Computed values

HSE06 (partly with r2SCAN force constants) + T-matrix and Boltzmann transport gives Rh at the Si position in 4H-CSi (4H polytype, hexagonal (h) Si site, charge +1, no free-carrier scattering, 1e20 defects/cm³, averaged over directions) (remark: the same calculation in r2SCAN missed its lab check on dopants that give free carriers; the defect's scattering is probably a little low; from a small supercell, whose images affect the defect strongly) a reduction in lattice thermal conductivity at 300 K of 62 % and an increase in thermal resistivity at 300 K of 3.4 m K/kW.